Task: estimate the HSE result for interstitial O near the interface of amorphous SiO2 on amorphous InGaZnO4 (model 2) (1.9 Å into the amorphous SiO2 from interface 2, bonded to 1 O at charge +1, bonded to 1 In + 1 Si at charge -2) (remark: one site in one model; shallow levels aren't counted; includes a wider rearrangement of the stack; the defect moves or rebonds away from this site).
Answer: preferred charge state for a Fermi level at the valence band top of amorphous InGaZnO4 1 e and stable charge state at the CBM of amorphous InGaZnO4 -2 e